{"formula": "Al4NSb3", "sg": "Cm", "xc": "LDA", "remark": "doubtful: it includes the strain energy of another functional's geometry", "enthalpy of mixing ΔH_mix from the P63mc end members AlN and AlSb [meV per atom]": 379.8}